PET-OMAD-S (machine-learned potential) run on Ge₆SiC [P3m1] finished: volume = 19.5 Å³/atom
PET-MAD-S 1.6 (machine-learned potential) run on AlGaLi₂O₄ [I-4] finished: shear modulus (Hill average) = 53.57 GPa, Young's modulus (Hill average) = 136.6 GPa, elastic constant C11 = 134.1 GPa, elastic constant C12 = 72.33 GPa, elastic constant C13 = 88.87 GPa, elastic constant C33 = 152.0 GPa
LDA run on Zr₃As₄ [I-43d] (remark: doubtful: it includes the strain energy of another functional's geometry) finished: energy of formation = -1.02 eV/atom
HSE06 run on Sn3SiGe [R3m] finished: calculated band gap = 0.00 eV